Simulation summary

Compound, Space group, Case, Functional, Remark, Mode-averaged phonon-defect scattering rate at ν = 2 THz [ns⁻¹], Mode-averaged phonon-defect scattering rate at ν = 3 THz [ns⁻¹], Mode-averaged phonon-defect scattering rate at ν = 4 THz [ns⁻¹], Mode-averaged phonon-defect scattering rate at ν = 6 THz [ns⁻¹], Mode-averaged phonon-defect scattering rate at ν = 8 THz [ns⁻¹], Mode-averaged phonon-defect scattering rate at ν = 12 THz [ns⁻¹]
3C-SiC, F-43m, "interstitial F, charge -1, no free-carrier scattering, 1e20 defects/cm³", r²SCAN + T-matrix and Boltzmann transport, this method missed its lab check on dopants that give free carriers; the defect's scattering is probably a little low, 0.14, 0.74, 2.5, 15, 68, 100